DFT results

RhFeBi2O8 (Cmmm) by DFT (r2SCAN) => calculated VBM–CBM gap 0.00 eV